First-principles data

Crystal	Symmetry	Case	Theory	Remark	Net spin on all the Hf atoms [electrons]	Net spin on all the O atoms [electrons]	Net spin on all the W atoms [electrons]
orthorhombic hafnium dioxide (HfO2)	Pca21	tungsten on the hafnium site (WHf), spin-1/2 center with charge +1 and roughly C1 symmetry	r2SCAN on HSE06 geometries	the electron may be partly the host's own	0.04	0.22	0.74